the reaction in which H$_{2}$O$_{2}$ in water oxidizes the aluminum–phosphorus bond of the AlP model cluster Al(OH)$_{2}$(H$_{2}$O)-PH$_{2}$ (3 additional explicit water molecules, 1 M etchant, stepwise oxidation, alternative to the lowest pathway found) was studied in ωB97M-V/SMD//B3LYP-D4 (remark: this method missed its lab check; probably too high, as this functional overestimates saddles with a long O-O bond; the metal has fewer neighbors than in many solids, so may react far more easily than its film; the metal may hold too few waters; ωB97M-V's barriers on metals are below measured ones), where its overall free-energy barrier ΔG‡ (25 °C, largest climb from the reactants or any earlier minimum) equals 77.5 kJ/mol.

Within PBEsol at r2SCAN's lattice, a native C interstitial (C$_{\mathrm{i}}$) in carbon (Fd$\bar{3}$m) (charge -2, Cs symmetry, local vibrational mode: the 3rd highest of 3 found about its light atoms) (remark: the structure may be metastable in r2SCAN) is found to have a harmonic vibrational wavenumber of 1450 cm-1.

An In atom (bonded to 5 O; to 6 O without the defect; 2.85 Å from the defect) at interstitial H (charge -1; as a hydroxyl; nearest metals In at 2.4 Å, Ga at 2.5 Å, In at 2.8 Å, In at 2.8 Å and In at 3.2 Å) in amorphous In-Ga-Zn oxide (In:Ga:Zn = 2:1:1) was studied in DFT-r2SCAN (remark: not checked against measurements; a learned potential made the glass; it may ionize in a larger cell; metals trap two of the electrons, and in HSE06 such forms are almost never as stable as charge +1; includes a lasting rearrangement of the glass; without the cell's charged background, about 0.2 eV higher per unit of positive charge; with the core hole its sign may differ), where its initial-state chemical shift of the In 1s binding energy from its mean in the defect-free film equals 0.54 eV and its In 1s BE shift (initial state only, same atom, defective minus pristine) equals 0.32 eV.

zirconium diffusion in the Cu lattice was studied in DFT-r2SCAN (remark: this method missed its lab check), where its excess energy of Zr on a substitutional site over the most favorable Zr configuration there equals 0.00 eV and its ΔE(Zr_Cu–V_Cu) vs. the lowest-energy Zr configuration there equals 0.86 eV.

Within r2SCAN on HSE06 geometries, Hf-site Sc adjacent to Hf-site Ta (Sc$_{\mathrm{Hf}}$–Ta$_{\mathrm{Hf}}$) in HZO (Pc) (polar orthorhombic phase, Hf and Zr in alternate (001) planes, charge -1, spin 1/2, about C1 symmetry, nucleus: O with 1 Ta at 2.05 Å, 2 Zr at 2.10 to 2.20 Å and 1 Sc at 2.39 Å, 2.05 Å from the atom with the most spin) (remark: in a test radical the isotropic part was over 25% off the all-electron value) is found to have a ¹⁷O hyperfine coupling (A$_{xx}$ + A$_{yy}$ + A$_{zz}$)/3 of 0.15 MHz and an axial component of the ¹⁷O hyperfine tensor, (A∥ − A$_{iso}$)/2 of -2.21 MHz.

Within LAK on r2SCAN geometries, V-doped Ge (Fd-3m, 3.12 at.% substitutional V, 1.4×10²¹ cm⁻³) (regularly spaced neutral dopants, constrained to the pristine r2SCAN cell, no SO coupling, CBM assigned to the L point) (remark: not checked against measurements) is found to have an unfolded spectral weight at the Fermi level of 68 %, a V-projected weight of the band at E$_{F}$ of 19 % and a Fermi-surface band character from the original atom on the dopant site, before substitution of 3.1 %.

Within r2SCAN molecular dynamics, the recoil ejection of InCl from the surface of rearranged amorphous InGaZnO$_{4}$ with OH, then modified by replacing OH with Cl (3.4 per nm²) (InCl launched outward along the surface normal with 14.02 eV, all its atoms at one velocity, 4 In-O surface bonds, In 1.89 Å below the highest atom, 1.16 nm² cell at 0 K, single run, the outgoing fragment being the kicked atoms with any ligands still hanging on, minus any that broke away) (remark: a learned potential made the glass) is found to have a restoring (binding) force on the ejecting fragment at 122.8 fs of 2.42 eV/Å, a restoring (binding) force on the ejecting fragment at 157.3 fs of -0.11 eV/Å and a restoring (binding) force on the ejecting fragment at 196.3 fs of 0.26 eV/Å.

The reaction O-H* + Mn(EtCp)2 → O-Mn(EtCp)* + EtCpH (first ligand exchange) on hydroxylated m-HfO$_{2}$($\bar{1}$11) with 2.3 terminal and 2.3 bridging OH groups per nm² (1.31 nm² supercell) was studied in r2SCAN+rVV10 (remark: the gas's spin state is unsure), where its zero-point vibrational energy (ZPVE) correction to the reaction energy between separated reactants and separated products equals -0.01 eV.

a tetragonal P4mm BaTiO$_{3}$(001) ferroelectric capacitor with Cr(001) electrodes under short-circuit boundary conditions (17 cation planes thick, ending in BaO, bcc Cr strained to fit the film, started as one domain, polarity named as it started, planes counted from the interface that the polarization points away from) was studied in r2SCAN+rVV10 (remark: not checked against measurements; the film split into two opposed domains, so its polarization and field are only means), where its LDOS at E$_{F}$ (cation plane 1) equals 0.050 per eV per cation, its LDOS at E$_{F}$ (cation plane 2) equals 0.42 per eV per cation, its LDOS at E$_{F}$ (cation plane 3) equals 0.0065 per eV per cation, its LDOS at E$_{F}$ (cation plane 4) equals 0.63 per eV per cation, its LDOS at E$_{F}$ (cation plane 5) equals 0.0083 per eV per cation and its LDOS at E$_{F}$ (cation plane 6) equals 0.66 per eV per cation.

Within r2SCAN molecular dynamics, the recoil ejection of Cl from the surface of HCl-modified (3.6 nm⁻²) reconstructed a-Al$_{2}$O$_{3}$ surface with OH (kick along the outward normal to the Cl atom, which has no covalent bonds to the surface and is outermost, 1.11 nm² cell at 0 K, one trajectory after a recoil of 6.957 eV) (remark: a learned potential made the glass) is found to have an outward normal displacement of Cl at t = 68.68 fs of 3.52 angstrom, an outward normal displacement of Cl at t = 82.18 fs of 4.05 angstrom and an outward normal displacement of Cl at t = 95.68 fs of 4.55 angstrom.

Within DFT-r2SCAN, Ru at the Σ9 symmetric tilt grain boundary with [1$\bar{1}$0] tilt axis and (114) habit plane in fcc Rh (Rh substitutional site, 3.4 Å off the boundary plane, 1 solute/1.23 nm²) (remark: this method missed its lab check) is found to have a dopant or impurity segregation energy, bulk Rh substitutional site as zero (negative if trapped) of -0.04 eV.

C-site B adjacent to Si-site Mg (B$_{\mathrm{C}}$–Mg$_{\mathrm{Si}}$) in 4H-silicon carbide (P6$_{3}$mc) (hexagonal (h) Si site and quasicubic (k) C site, spin moment 2 μB (q = +1) and 1 μB (q = 0), metastable at q = +1) was studied in HISS (remark: one charge is never the lowest (negative U); such barriers missed their lab check, and real ones can be far lower), where its Marcus activation energy for hole capture by the defect in charge state 0 equals 0.00 eV.

Within ωB97M-V with measured sublimation enthalpies, the reaction Pt(CH2CHCH2)2(g) + 2 CH3CH2I(g) + H2(g) → Pt(s) + 5 C2H4(g) + 2 HI(g) (remark: this method missed its lab check) is found to have a ΔH(298 K) of reaction of 0.82 eV.

An In atom (bonded to 6 O; 3.04 Å from the defect) at interstitial H (charge +1; as a hydroxyl; nearest metals Ga at 2.5 Å, In at 2.6 Å, In at 2.9 Å, In at 3.0 Å and In at 3.1 Å) in amorphous In-Ga-O with In:Ga = 3:1 was studied in LAK on r2SCAN geometries (remark: such values missed their lab check, which had only other elements; a learned potential made the glass), where its ¹¹⁵In NMR quadrupolar coupling parameter C_Q equals -305 MHz.

The band of the bend of OH bonded to Si (mixed with the Si-O stretch of OH bonded to Si; one mode per cell) at the reacting site before the step O-Hf(OMe)3* → O-HfH(OMe)2* + H2C=O (earlier: Hf(OMe)4 monomer binds at O-H and loses OMe as MeOH) on α-cristobalite SiO2(101) with 4.9 single silanols per nm² (1.6 nm² cell) was studied in rev-vdW-DF2 (remark: such values missed their lab check in r2SCAN+rVV10), where its ω$_{harm}$ equals 882 cm-1.

Within DFT-r2SCAN, an In atom (bonded to 4 O at 1.98 to 2.05 Å) in amorphous In-Ga-O with In:Ga = 2:1 (non-defective cell, melt-quench realization 6) (remark: such values missed their lab check, which had only other elements; a learned potential made the glass; the sign means little, as η is near 1) is found to have a ¹¹⁵In NMR quadrupolar coupling parameter C_Q of 204 MHz and an electric-field-gradient (EFG) asymmetry η of 0.96.